v2-sregTM run on tetragonal BaPtIn3 (I4mm), (100)-oriented surface, 9.5 Å slab finished: work function φ = 3.6 eV
HSE12s run on tetragonal Y5GaAl4 (P4/mmm), (110)-oriented surface, 7.5 Å slab finished: work function φ = 3.7 eV
OFR2 run on tetragonal CaY2Ru (P4/mmm), (110)-oriented surface, 12.0 Å slab finished: work function φ = 3.1 eV
PBEsol run on tetragonal Nb2Pd (I4/mcm), (101)-oriented surface, 7.9 Å slab finished: work function φ = 4.3 eV
SOGGA run on orthorhombic BaIrAs2 (Cmcm), (001)-oriented surface, 4.5 Å slab finished: work function φ = 2.9 eV
PBEsol run on tetragonal Hf2PdCu (P4/mmm), (110)-oriented surface, 9.2 Å slab finished: work function φ = 4.0 eV
r2SCAN run on CoPt3, (111) surface slab, thickness ≈ 11 Å, Ti substituted for the outermost Co finished: work function φ = 5.3 eV
r2SCAN run on orthorhombic HfTi2O (Cmmm), (100)-oriented surface, 9.2 Å slab finished: work function φ = 4.0 eV
WC run on monoclinic AuSn4Sb (C2/c), (010)-oriented surface, 8.7 Å slab finished: work function φ = 4.5 eV
LDA run on tetragonal MgSnP (P4/nmm), (100)-oriented surface, 17.5 Å slab finished: work function φ = 4.1 eV
HISS run on Nb3Cr (Fm-3m), (110) surface, 11.2 Å film finished: work function φ = 4.6 eV
r2SCAN run on cubic ScZrRh2 (Fm-3m), (110)-oriented surface, 9.1 Å slab finished: work function φ = 4.1 eV
GAM run on LaY2RhPd2Sn3 (Amm2), (010) surface, 12.9 Å film finished: work function φ = 3.2 eV
HSE12s run on rhombohedral TiNbMo4Ru2 (R-3m), (10-10)-oriented surface, 6.4 Å slab finished: work function φ = 3.9 eV
r²SCAN+rVV10 run on monoclinic Mg3PdIn (C2/m), (110)-oriented surface, 8.3 Å slab finished: work function φ = 3.7 eV
r2SCAN run on cubic HfZrRuCo (F-43m), (110)-oriented surface, 4.5 Å slab finished: work function φ = 3.9 eV